DFT results

A surface N atom (bonded to 3 Ti, and to Ti of the adsorbate; level with the adsorbate-free surface's top heavy atom) beside the adsorbed product of the step N-Ti(NEtMe)3* + NH3 → N-Ti(NH2)(NEtMe)2* + HNEtMe (earlier: Ti(NEtMe)4 binds at N-H and loses NEtMe as HNEtMe) on (111)-oriented TiN with one NH on every N site of the next growth layer (adsorbed at an areal density of 1.08/nm²) was studied in RPBE ΔSCF on r²SCAN+rVV10 geometries (remark: its lab check passed, but had no case like this; an idealized termination; the product may have lower forms), where its N 1s binding energy (referenced to the Fermi level, calibrated to one measured line) equals 395.92 eV and its N 1s binding energy shift relative to the substrate peak equals -1.30 eV. Within PBEsol ΔSCF on r²SCAN geometries, an added N atom (bonded to 2 Ta at 1.87 to 2.00 Å and 1 Hf at 2.12 Å; 1.6 Å into the amorphous HfO2 from the electrode's outer plane) at interstitial N (1.6 Å into the amorphous HfO2 from the electrode's outer plane) in a stack of TaN(001)/a-HfO2/TaN(001) (+4.8 O/nm²) (remark: atoms' shifts narrowly missed their lab check; one small model of the interface; the stack has a lower, rebuilt form; includes a wider rearrangement of the stack) is found to have a N 1s BE (vs. E_F, calibrated to one measured line) of 396.24 eV, a N 1s core-electron binding energy (CEBE) minus its mean inside the electrode without the defect of -2.06 eV, a N 1s binding energy shift due to initial-state effects, relative to the line averaged over the electrode interior before the defect is introduced of -2.30 eV and a screening contribution to the N 1s binding-energy shift, referenced to the average inside the electrode of the defect-free stack of 0.24 eV. An N atom (in a molecule with no bond to the surface; bonded to 2 C and Ti; accepting an H bond from N; one of 4 alike) of intact adsorbed Ti(NMe2)4 on β-Si3N4(0001) with 6.0 NH2 and 6.0 NH per nm² (coverage 0.67 per nm²) was studied in PBEsol ΔSCF on r²SCAN+rVV10 geometries (remark: its lab check passed, but had no case like this), where its N 1s core ionization energy (relative to the vacuum level of the surface with no adsorbate, calibrated using one experimental peak) equals 402.32 eV and its N 1s binding energy shift relative to the substrate peak equals 1.77 eV. An N atom (bonded to 2 C and Ti; one of 2 alike) of intact adsorbed Ti(NMe2)4 on clean GaN(10-10) (adsorbed at an areal density of 1.01/nm²) was studied in HSE06 ΔSCF on r²SCAN+rVV10 geometries (remark: its lab check passed, but had no case like this; partly dissociated, with a bond stretched by over 18%), where its N 1s core ionization energy (relative to the vacuum level of the surface with no adsorbate, calibrated using one experimental peak) equals 403.20 eV and its N 1s binding energy shift relative to the substrate peak equals 1.41 eV.